| Compound | Case | Functional | Remark | Result |
|---|---|---|---|---|
| α-cristobalite SiO2(101) with 4.9 Cl per nm² | reaction MoOCl4 → MoOCl4* (with its Mo=O added across a bond of the surface's Si, which opens), 1.63 nm² cell | HSE06-D3(BJ)//r2SCAN+rVV10 | not checked against measurements | reaction energy from the separated reactants to the adsorbed products 1.55 eV |
| amorphous Al2O3 surface bearing 7.2 OH groups per nm² | reaction O-[C4H12NSi]* + MoO2(acac)2 → O-MoO(acac)2(O[C4H12NSi])* (MoO2(acac)2 = bis(acetylacetonato)dioxomolybdenum) at a full inhibitor layer of bis(dimethylamino)dimethylsilane (bound by SiMe2(NMe2)2 + H* → SiC4H12N* + C2H7N; 1.8 per nm²), less one molecule per cell,, slab cell with a surface area of 1.11 nm² | optB88-vdW//r2SCAN+rVV10 | not checked against measurements; one patch of a glass that a learned potential made; the slab has a lower form | reaction energy from the separated reactants to the adsorbed products -1.27 eV |
| aminated m-HfO2(001) with 3.8 bridging NH2/nm² and 3.8 bridging OH/nm² | reaction N-H* + Ru(tmm)(CO)3 → N-Ru(CO)3(tmm·H)* (Ru(tmm)(CO)3 = tricarbonyl(trimethylenemethane)ruthenium), slab cell with a surface area of 1.06 nm² | r2SCAN+rVV10 | not checked against measurements; the slab has a lower form | reaction energy from the separated reactants to the adsorbed products 0.12 eV |
| bare TiN(100) slab | reaction CH3O3S* → CH3O2S* + O* at a full inhibitor layer of methanesulfonic acid (bound by MeSO3H → CH3SO3* + ½ H2; 5.6 per nm²), slab cell with a surface area of 1.78 nm² | optB88-vdW//r2SCAN+rVV10 | r2SCAN+rVV10 missed its lab check on layers' densities and losses; the products may lie far above their lowest places | reaction energy excluding product desorption 1.37 eV |
| clean (110) facet of W | reaction C4H10N* + H2 → BuNH2 + H* at a full inhibitor layer of butylamine (bound by BuNH2 → C4H10N* + ½ H2; 6.1 per nm²), slab cell with a surface area of 1.48 nm² | RPBE//r2SCAN+rVV10 | r2SCAN+rVV10 missed its lab check on layers' densities and losses | reaction energy from the separated reactants to the adsorbed products 0.36 eV; overall reaction energy, separated reactants to separated products -1.68 eV; energy of desorption of the volatile product -2.03 eV |
| (0001) facet of hexagonal La2O3 bearing 10.0 hydroxyl (OH) groups per square nanometer | reaction [C6H6N]* + HfCl4 → Cl* + [C6H6N]HfCl3 at a full inhibitor layer of aniline (bound by aniline + OH* → C6H6N* + H2O; 3.3 per nm²), less one molecule per cell,, slab cell with a surface area of 1.20 nm² | rev-vdW-DF2//r2SCAN+rVV10 | not checked against measurements; in the adsorbed product the ligand only bridges to the surface; the slab has a lower form; the surface has many forms, and lower ones may exist | reaction energy from the separated reactants to the adsorbed products -1.30 eV |
| clean (0001) facet of Ru | reaction TiBr4 → TiBr3* + Br* at a full inhibitor layer of (dimethylamino)trimethylsilane (bound by SiMe3(NMe2) → SiC5H14N* + ½ H2; 1.9 per nm²), less one molecule per cell,, slab cell with a surface area of 1.57 nm² | optB88-vdW//r2SCAN+rVV10 | not checked against measurements; other bonds change too; the inhibitors move aside, over an unknown barrier | reaction energy from the separated reactants to the adsorbed products -3.61 eV |
| bare Cu(111) | reaction CoCp(CO)2 → Co(CO)2* + C5H5* (CoCp(CO)2 = dicarbonyl(cyclopentadienyl)cobalt) at a full inhibitor layer of aniline (bound by aniline → C6H6N* + ½ H2; 5.4 per nm²), less one molecule per cell,, 1.48 nm² cell | optB88-vdW//r2SCAN+rVV10 | not checked against measurements; a product has no bond to the surface, and might desorb; the inhibitors move aside, over an unknown barrier | reaction energy from the separated reactants to the adsorbed products 1.69 eV |
| amorphous MoO3 with an OH density of 4.1 nm⁻², as a model of native Mo oxide | reaction Hf(NMe2)4 → Hf(NMe2)3* + NMe2* (Hf(NMe2)4 = tetrakis(dimethylamido)hafnium) at a full inhibitor layer of bis(dimethylamino)dimethylsilane (bound by SiMe2(NMe2)2 + H* → SiC4H12N* + C2H7N; 2.0 per nm²), less one molecule per cell,, slab cell with a surface area of 1.46 nm² | r2SCAN+rVV10 | not checked against measurements; in the adsorbed product the ligand only bridges to the surface; one patch of a glass that a learned potential made | reaction energy from the separated reactants to the adsorbed products -1.83 eV |
| Si(100)-(2×1), with one OH and one H on each dimer, and every OH on the same side of the row | reaction O-H* + HfCp(NMe2)3 → O-Hf(C5H5)(NMe2)2* + HNMe2 (HfCp(NMe2)3 = (cyclopentadienyl)tris(dimethylamido)hafnium), 1.18 nm² cell | HSE06-D3(BJ)//r2SCAN+rVV10 | not checked against measurements | reaction energy from the separated reactants to the adsorbed products -1.86 eV; overall reaction energy, separated reactants to separated products -1.43 eV; reaction energy from the separated reactants to the separated products, with the surface annealed -1.70 eV; energy of desorption of the volatile product 0.43 eV |
| bare cubic TaN(100), distorted | reaction BuSH → SBu* + H* (by S-H scission, with the H going to the surface's N; BuSH = butanethiol), 1.54 nm² cell | optB88-vdW//r2SCAN+rVV10 | not checked against measurements; a structure isn't fully relaxed; its electronic state is in doubt; the ideal slab's distortion is peculiar to this cell | reaction energy from the separated reactants to the adsorbed products -1.34 eV |
| W native oxide, modeled as a-WO3 with 4.1 OH/nm² | reaction O-H* + Ru(EtCp)(dmpd) → O-Ru(dmpd)* + EtCpH (Ru(EtCp)(dmpd) = (2,4-dimethylpentadienyl)(ethylcyclopentadienyl)ruthenium), slab cell with a surface area of 1.46 nm² | HSE06-D3(BJ)//r2SCAN+rVV10 | not checked against measurements; one patch of a glass that a learned potential made | reaction energy from the separated reactants to the adsorbed products -0.47 eV; overall reaction energy, separated reactants to separated products 0.33 eV; energy of desorption of the volatile product 0.80 eV |